Computed values

Bi4SeS5 [C2/m], (201)-oriented surface, top layer half a layer of Se, then S / r2SCAN+rVV10 / half the trace of the surface stress tensor (tensile positive) 0.3 N/m
BaLaO [P4/nmm], (100) surface, ending in BaLaO over BaLaO / r2SCAN+rVV10 / half the trace of the surface stress tensor (tensile positive) 0.0 N/m
MoCr2C (molybdenum chromium carbide) [Cmcm], (001)-oriented surface, top layer Cr, then MoC / r²SCAN / half the trace of the surface stress tensor (tensile positive) 2.7 N/m
Ru2FeAl [Fm-3m], (110) surface, ending in Ru2FeAl over Ru2FeAl / r²SCAN / half the trace of the surface stress tensor (tensile positive) 2.8 N/m
CrB-type HfAl, (021)-oriented surface, top layer Al, then Hf / r²SCAN / half the trace of the surface stress tensor (tensile positive) 2.4 N/m
Y2Cr2C3 (yttrium chromium carbide) [C2/m], (100)-oriented surface, top layer half a layer of C, then Y / r²SCAN / half the trace of the surface stress tensor (tensile positive) 1.4 N/m
NiAs-type manganese bismuth, (10-10)-oriented surface, top layer Bi, then 2 Mn / r²SCAN / half the trace of the surface stress tensor (tensile positive) 0.7 N/m
Ti3Ge (titanium germanide) [I-4], (100)-oriented surface, top layer Ti, then Ge and Ti / r²SCAN / half the trace of the surface stress tensor (tensile positive) 0.8 N/m
B8 barium oxide, (10-10)-oriented surface, top layer Ba, then 2 O / r²SCAN / half the trace of the surface stress tensor (tensile positive) 0.8 N/m
La-Mg-Ga compound La2MgGa7 [P-4m2], (112)-oriented surface, top layer 2 Ga, then La2MgGa3 / r²SCAN / half the trace of the surface stress tensor (tensile positive) 2.4 N/m
MgZr6N (magnesium zirconium nitride) [P-1], (-112)-oriented surface, top layer 3 Zr, then MgN / r²SCAN / half the trace of the surface stress tensor (tensile positive) 1.6 N/m
Zr5Sb3S [P63/mcm], (0001)-oriented surface, top layer half a layer of Zr2S, then Zr3Sb3 / r²SCAN / half the trace of the surface stress tensor (tensile positive) 1.2 N/m
lithium cuprate [Immm], (011)-oriented surface, top layer Li, then O / r²SCAN / half the trace of the surface stress tensor (tensile positive) -0.1 N/m
Sc2MgO [R-3m], (10-14) surface, ending in Sc over MgO / r²SCAN / half the trace of the surface stress tensor (tensile positive) 0.8 N/m
Sr2MgRhO6 (strontium magnesium rhodium oxide) [I4/m], (101)-oriented surface, top layer half a layer of Mg, then O / r²SCAN / half the trace of the surface stress tensor (tensile positive) -0.7 N/m
ThCr2Si2-type BaRu2As2 [I4/mmm], (103)-oriented surface, top layer Ru, then As / r²SCAN / half the trace of the surface stress tensor (tensile positive) 0.7 N/m
Heusler LuPd2In, (110)-oriented surface, top layer LuPd2In, then LuPd2In / r²SCAN / half the trace of the surface stress tensor (tensile positive) 2.0 N/m
Mg-Au-Ga compound MgAuGa [P-62m], (10-10)-oriented surface, top layer Mg, then Au / r²SCAN / half the trace of the surface stress tensor (tensile positive) 1.4 N/m
BiScO4 [Cmmm], (010) surface, ending in O over BiScO2 / r²SCAN / half the trace of the surface stress tensor (tensile positive) 1.2 N/m
Mg3WO6 [R-3], (01-12) surface, ending in MgO2 over Mg / r²SCAN / half the trace of the surface stress tensor (tensile positive) -1.5 N/m
Ba3Sn5 [Cmcm], (001) surface, ending in half a plane of Ba over Sn / r²SCAN / half the trace of the surface stress tensor (tensile positive) 0.5 N/m
C15 SrPt2, (100)-oriented surface, top layer half a layer of Sr, then 2 Pt / r²SCAN / half the trace of the surface stress tensor (tensile positive) 1.4 N/m
L21 Ni2HfSn, (111)-oriented surface, top layer half a layer of Sn, then Ni / r²SCAN / half the trace of the surface stress tensor (tensile positive) 2.2 N/m
Ba-Au compound BaAu5 [P6/mmm], (11-21)-oriented surface, top layer half a layer of Au, then BaAu4 / r²SCAN / half the trace of the surface stress tensor (tensile positive) 1.6 N/m
Sr-Cu-Sn compound SrCu9Sn4 [I4/mcm], (110)-oriented surface, top layer half a layer of Sr, then Sn / r²SCAN / half the trace of the surface stress tensor (tensile positive) 0.5 N/m
CaSc2S4 (calcium scandium sulfide) [Pnma], (100)-oriented surface, top layer Ca, then S / r²SCAN / half the trace of the surface stress tensor (tensile positive) -0.4 N/m
Gd-Au-In compound GdAuIn [P-62m], (10-10)-oriented surface, top layer Gd, then Au / r²SCAN / half the trace of the surface stress tensor (tensile positive) 1.3 N/m
AgTaO(SeO3)2 [Cmcm], (110)-oriented surface, top layer O, then half a layer of Ag, Se and 3 O / r2SCAN+rVV10 / half the trace of the surface stress tensor (tensile positive) -0.2 N/m
rocksalt europium(II) sulfide, (100)-oriented surface, top layer EuS, then EuS / r2SCAN+rVV10 / half the trace of the surface stress tensor (tensile positive) 0.6 N/m
TbNiGe3 (terbium nickel germanide) [Cmmm], (131)-oriented surface, top layer NiGe3, then 2 Tb / r²SCAN / half the trace of the surface stress tensor (tensile positive) 0.0 N/m
Cd2ZnTe2Se [Cmc21], (310)-oriented surface, top layer CdTe, then CdZnTeSe / r2SCAN+rVV10 / half the trace of the surface stress tensor (tensile positive) 0.2 N/m
MgNi6Si6 (magnesium nickel silicide) [P6/mmm], (10-11)-oriented surface, top layer half a layer of Mg, then Si / r²SCAN / half the trace of the surface stress tensor (tensile positive) 2.7 N/m